Compound; Space group; Case; Functional; Surface energy [J/m2]
AlBAs2(110) surface; C2/m, monoclinic; slab thickness = 7.0 Å; SevenNet-0 (machine-learned potential); 0.68